(110) Tb₂CuAl surface [P4/mmm] by r2SCAN → surface energy 1.14 J/m2
Hf6Rh7Al16 [Fm-3m], (211) surface by r2SCAN → surface energy 2.03 J/m2
Gd₂MoO₆ [C2/c] by r2SCAN+U+rVV10 → volume 13.0 Å³/atom
NdAlO3 [R-3c] by r2SCAN → density 6.86 g/cm³, energy above competing phases -74 meV/atom; vs experiment: density = 6.89 g/cm³ (perovskite, from unit-cell volume)
CuCd₂AlTe₄ [I4̄2m] by r2SCAN+rVV10 → shear modulus 18 GPa, Young's modulus 49 GPa
Bi₁₄MoO₂₄ [P1], N interstitial by the study of a defect (r2SCAN, against HSE06's band edges) → defect's formation energy in mid-gap, under the growth that favours it 4.02 eV, interstitial's formation energy in mid-gap, from its element 2.99 eV
Cd2PbAs4 [Pnma], (001) surface by RPBE (remark: on (001), C next to Cd, O to As) → barrier to splitting gaseous CO2 in RPBE 2.212 eV, transition-state energy for splitting CO2 in RPBE 2.21 eV
ScGaO₃ [R3̄] by r2SCAN → shear modulus 87 GPa, Young's modulus 230 GPa
Ca₄SeS₃ [Pm3̄m] by HSE06 → calculated least direct gap 3.29 eV
TmAgTe₂ [P3̄m1] by r2SCAN+rVV10 (remark: 4f moments left out) → net moment 0.00 μB/atom
CdZn4TeSe4 [I-4m2] by r2SCAN+rVV10 → bulk modulus 61 GPa
(101̄0) Zn₃Al₂S₆ surface [R3] by r2SCAN → surface energy 0.65 J/m2
(0001) Fe₅Ge surface [P3̄m1] by r2SCAN+rVV10 → surface energy 2.27 J/m2
BiGeTe3 [P-31m] by rev-vdW-DF2 → density 6.50 g/cm³, energy above competing phases 14 meV/atom
Y₃Ni₂Ge₃ [Cmcm] by r2SCAN → net moment 0.00 μB/atom
ZnAlPS [R3m] by r2SCAN → energy of formation -0.87 eV/atom